Computed values

Crystal; Space group; Method; Computed lowest direct bandgap [eV]
Ba3 C3 N3 Rh1; No. 176; mBEEF; 1.155